| Crystal | Space group | lab value | Theory | Formation energy [eV/atom] |
|---|---|---|---|---|
| orthorhombic Mg3Ni2Ge3 | Cmcm, #63 | - | DFT (r2SCAN) | -0.31 |
| CsBa2NpI8 | P2/m | - | r²SCAN+U | -1.77 |
| rhombohedral Y8GeSb4Se3 | R-3m, #166 | - | r²SCAN+rVV10 | -1.64 |
| triclinic Lu2FeTiO6 | P-1, #2 | - | r²SCAN+U | -3.19 |
| orthorhombic Eu4Ge4O11 | Cmm2, #35 | - | DFT (r2SCAN) | -2.35 |
| hexagonal Ti2NbAlB8 | P6/mmm, #191 | - | DFT (r2SCAN) | -0.74 |
| orthorhombic RbTlBe2F6 | Imma, #74 | - | DFT (r2SCAN) | -3.10 |
| monoclinic K6O3F | P21/m, #11 | - | DFT (r2SCAN) | -1.43 |
| tetragonal KTl(SH)2 | I4/m, #87 | - | DFT (r2SCAN) | -0.60 |
| trigonal AcNiSbH | P3m1, #156 | - | DFT (r2SCAN) | -0.84 |
| hexagonal Au2Ga2Sb | P63/mmc, #194 | - | DFT (r2SCAN) | -0.14 |
| monoclinic Ca2ZnGa3 | Cm, #8 | - | DFT (r2SCAN) | -0.55 |
| orthorhombic RbMoF6 | Immm, #71 | RbMoF6 (phase not stated): formation enthalpy -2084 kJ/mol, or -2.7 eV/atom | r²SCAN+U | -2.83 |
| monoclinic Cs2NaLi2I5 | C2/m, #12 | - | r²SCAN+rVV10 | -1.57 |
| orthorhombic Ti3PdPt2In2Al | Amm2, #38 | - | DFT (r2SCAN) | -0.74 |
| orthorhombic Cs2LiLuSb2 | Ibam, #72 | - | r²SCAN+rVV10 | -0.87 |
| tetragonal Pu2H5 | I41/amd, #141 | - | DFT (r2SCAN) | -0.60 |
| tetragonal MnTiN2 | I41/amd, #141 | - | DFT (r2SCAN) | -1.24 |
| tetragonal Na5HgF8 | I-4, #82 | - | DFT (r2SCAN) | -2.46 |
| cubic Ta2NbMo | Fm-3m, #225 | - | DFT (r2SCAN) | -0.08 |
| monoclinic RbGeH | P21/m, #11 | - | r²SCAN+rVV10 | -0.23 |
| hexagonal TiNiAs | P-62m, #189 | - | DFT (r2SCAN) | -0.80 |
| trigonal La3Al4Si6 | P-3m1, #164 | - | DFT (r2SCAN) | -0.52 |
| K4SrBr6 | R-3c | - | r²SCAN+rVV10 | -2.07 |
| Zr2V3Pt | P63/mmc | - | DFT (r2SCAN) | -0.46 |
| cubic ZrNiPb | F-43m, #216 | - | DFT (r2SCAN) | -0.50 |
| orthorhombic La2PdAs | Cmcm, #63 | - | r²SCAN+rVV10 | -1.27 |
| rhombohedral La6RuRh | R-3, #148 | - | DFT (r2SCAN) | -0.32 |
| cubic AlCr2Se4 | Fd-3m, #227 | - | DFT (r2SCAN) | -0.86 |
| BaNiBiAs | P4/nmm | - | r²SCAN+rVV10 | -0.70 |
| monoclinic Na3Au(S2O3)2·2H2O | P21/c, #14 | - | DFT (r2SCAN) | -1.31 |
| orthorhombic Ag8VS6 | Pmn21, #31 | - | DFT (r2SCAN) | -0.30 |